Simulation summary

With r2SCAN+rVV10, we obtain for Mg$_{2}$InBi [P4/mmm] an interband ε$_{2}$ at 3 eV of 14 and an interband ε$_{2}$ at 5 eV of 2.8.
With r2SCAN, we obtain for Ca3Cu4Zn4 [I-43m] an interband ε$_{2}$ at 0.5 eV of 148, an interband ε$_{2}$ at 0.75 eV of 89, an interband ε$_{2}$ at 1 eV of 49, an interband ε$_{2}$ at 1.25 eV of 27, an interband ε$_{2}$ at 1.5 eV of 15 and an interband ε$_{2}$ at 2 eV of 7.7.
With r2SCAN, we obtain for Ba$_{3}$Au$_{4}$In$_{4}$ [Immm] an interband ε$_{2}$ at 3 eV of 5.9 and an interband ε$_{2}$ at 5 eV of 5.7.
Calculations on Ca$_{2}$LaGa$_{6}$ [P6/mmm] with r2SCAN yield an interband ε$_{2}$ at 3 eV of 14 and an interband ε$_{2}$ at 5 eV of 8.9.
With r2SCAN, we obtain for Mg$_{4}$AuSn$_{2}$ [Cmmm] an interband ε$_{2}$ at 3 eV of 14 and an interband ε$_{2}$ at 5 eV of 3.1.
With r2SCAN, we obtain for Y$_{3}$Cu$_{4}$Si$_{4}$ [Immm] an interband ε$_{2}$ at 3 eV of 17 and an interband ε$_{2}$ at 5 eV of 9.7.
Calculations on YPtCuSi$_{2}$ [I-4m2] with r2SCAN yield an interband ε$_{2}$ at 0.5 eV of 26, an interband ε$_{2}$ at 0.75 eV of 27, an interband ε$_{2}$ at 1 eV of 33, an interband ε$_{2}$ at 1.25 eV of 21, an interband ε$_{2}$ at 1.5 eV of 13 and an interband ε$_{2}$ at 2 eV of 13.
Calculations on Ba3In2Sb4 [C2/m] with r2SCAN+rVV10 yield an interband ε$_{2}$ at 0.5 eV of 2.1, an interband ε$_{2}$ at 0.75 eV of 2.4, an interband ε$_{2}$ at 1 eV of 2.6, an interband ε$_{2}$ at 1.25 eV of 4.9, an interband ε$_{2}$ at 1.5 eV of 9.3 and an interband ε$_{2}$ at 2 eV of 15.
Calculations on HfTi$_{2}$GaC [P4/mmm] with r2SCAN yield an interband ε$_{2}$ at 3 eV of 19 and an interband ε$_{2}$ at 5 eV of 9.8.
With r2SCAN, we obtain for ordered Hf$_{0.5}$Ti$_{0.5}$SiAs [P4mm] an interband ε$_{2}$ at 3 eV of 22 and an interband ε$_{2}$ at 5 eV of 15.
Calculations on Mg$_{3}$Pd$_{2}$Pt [P-3m1] with r2SCAN yield an interband ε$_{2}$ at 0.5 eV of 103, an interband ε$_{2}$ at 0.75 eV of 28, an interband ε$_{2}$ at 1 eV of 15, an interband ε$_{2}$ at 1.25 eV of 10, an interband ε$_{2}$ at 1.5 eV of 9.7 and an interband ε$_{2}$ at 2 eV of 10.
Calculations on Ta4C2SbAs [P-6m2] with r2SCAN yield an interband ε$_{2}$ at 3 eV of 14 and an interband ε$_{2}$ at 5 eV of 12.
With r2SCAN+rVV10, we obtain for HfI$_{3}$ [P6$_{3}$/mcm] an interband ε$_{2}$ at 3 eV of 0.81 and an interband ε$_{2}$ at 5 eV of 3.1.
With r2SCAN, we obtain for Zr$_{3}$Rh$_{2}$AuZn$_{3}$ [P-62m] an interband ε$_{2}$ at 3 eV of 14 and an interband ε$_{2}$ at 5 eV of 9.5.
With r2SCAN, we obtain for ScHf$_{2}$Sb [Cmcm] an interband ε$_{2}$ at 0.5 eV of 35, an interband ε$_{2}$ at 0.75 eV of 38, an interband ε$_{2}$ at 1 eV of 27, an interband ε$_{2}$ at 1.25 eV of 23, an interband ε$_{2}$ at 1.5 eV of 19 and an interband ε$_{2}$ at 2 eV of 16.
Calculations on La$_{3}$Mg$_{3}$Pd$_{2}$Pt [P-62m] with r2SCAN yield an interband ε$_{2}$ at 3 eV of 9.0 and an interband ε$_{2}$ at 5 eV of 5.5.
With r2SCAN, we obtain for Hf6Ni7Ga16 [Fm-3m] an interband ε$_{2}$ at 3 eV of 14 and an interband ε$_{2}$ at 5 eV of 13.
Calculations on La3Pt3Al8 [C2/m] with r2SCAN yield an interband ε$_{2}$ at 3 eV of 14 and an interband ε$_{2}$ at 5 eV of 8.5.
Calculations on Au$_{2}$ZnSn$_{2}$ [P2$_{1}$/m] with r2SCAN yield an interband ε$_{2}$ at 0.5 eV of 162, an interband ε$_{2}$ at 0.75 eV of 92, an interband ε$_{2}$ at 1 eV of 60, an interband ε$_{2}$ at 1.25 eV of 43, an interband ε$_{2}$ at 1.5 eV of 31 and an interband ε$_{2}$ at 2 eV of 17.
With r2SCAN, we obtain for Ca$_{2}$Pt$_{3}$Ga$_{5}$ [Ibam] an interband ε$_{2}$ at 0.5 eV of 75, an interband ε$_{2}$ at 0.75 eV of 42, an interband ε$_{2}$ at 1 eV of 38, an interband ε$_{2}$ at 1.25 eV of 32, an interband ε$_{2}$ at 1.5 eV of 24 and an interband ε$_{2}$ at 2 eV of 15.
Calculations on SrCa2InN [P4/mmm] with r2SCAN+rVV10 yield an interband ε$_{2}$ at 0.5 eV of 18, an interband ε$_{2}$ at 0.75 eV of 9.4, an interband ε$_{2}$ at 1 eV of 12, an interband ε$_{2}$ at 1.25 eV of 8.9, an interband ε$_{2}$ at 1.5 eV of 6.7 and an interband ε$_{2}$ at 2 eV of 5.7.
Calculations on Zr$_{3}$Cu$_{3}$Al$_{2}$ [P6$_{3}$/mcm] with r2SCAN yield an interband ε$_{2}$ at 0.5 eV of 71, an interband ε$_{2}$ at 0.75 eV of 42, an interband ε$_{2}$ at 1 eV of 30, an interband ε$_{2}$ at 1.25 eV of 27, an interband ε$_{2}$ at 1.5 eV of 29 and an interband ε$_{2}$ at 2 eV of 30.
With r2SCAN, we obtain for NdRu2P2 [I4/mmm] an interband ε$_{2}$ at 0.5 eV of 15, an interband ε$_{2}$ at 0.75 eV of 23, an interband ε$_{2}$ at 1 eV of 21, an interband ε$_{2}$ at 1.25 eV of 11, an interband ε$_{2}$ at 1.5 eV of 14 and an interband ε$_{2}$ at 2 eV of 11.
With r2SCAN, we obtain for SrZnAs$_{2}$ [I4/mmm] an interband ε$_{2}$ at 3 eV of 6.4 and an interband ε$_{2}$ at 5 eV of 13.
With r2SCAN, we obtain for NiPd2Se4 [C2/m] an interband ε$_{2}$ at 3 eV of 7.6 and an interband ε$_{2}$ at 5 eV of 4.0.
Calculations on Pt8Cu3B2 [C2/m] with r2SCAN yield an interband ε$_{2}$ at 3 eV of 15 and an interband ε$_{2}$ at 5 eV of 7.0.
With r2SCAN, we obtain for Y$_{2}$Ru$_{3}$Al [P6$_{3}$/mmc] an interband ε$_{2}$ at 3 eV of 17 and an interband ε$_{2}$ at 5 eV of 6.9.
Calculations on Ta$_{5}$AlP$_{2}$ [I4/mcm] with r2SCAN yield an interband ε$_{2}$ at 0.5 eV of 76, an interband ε$_{2}$ at 0.75 eV of 48, an interband ε$_{2}$ at 1 eV of 32, an interband ε$_{2}$ at 1.25 eV of 25, an interband ε$_{2}$ at 1.5 eV of 24 and an interband ε$_{2}$ at 2 eV of 23.
Calculations on Ho$_{5}$NiPb$_{3}$ [P6$_{3}$/mcm] with r2SCAN yield an interband ε$_{2}$ at 0.5 eV of 53, an interband ε$_{2}$ at 0.75 eV of 38, an interband ε$_{2}$ at 1 eV of 24, an interband ε$_{2}$ at 1.25 eV of 19, an interband ε$_{2}$ at 1.5 eV of 19 and an interband ε$_{2}$ at 2 eV of 16.
With r2SCAN, we obtain for Pd4CuAg3 [I4/mmm] an interband ε$_{2}$ at 0.5 eV of 3.9, an interband ε$_{2}$ at 0.75 eV of 13, an interband ε$_{2}$ at 1 eV of 19, an interband ε$_{2}$ at 1.25 eV of 19, an interband ε$_{2}$ at 1.5 eV of 17 and an interband ε$_{2}$ at 2 eV of 14.
Calculations on MnFeZn$_{2}$ [I4/mmm] with r2SCAN yield an interband ε$_{2}$ at 0.5 eV of 41, an interband ε$_{2}$ at 0.75 eV of 24, an interband ε$_{2}$ at 1 eV of 19, an interband ε$_{2}$ at 1.25 eV of 16, an interband ε$_{2}$ at 1.5 eV of 15 and an interband ε$_{2}$ at 2 eV of 14.
With r2SCAN, we obtain for YScIn [P6$_{3}$/mmc] an interband ε$_{2}$ at 3 eV of 12 and an interband ε$_{2}$ at 5 eV of 9.3.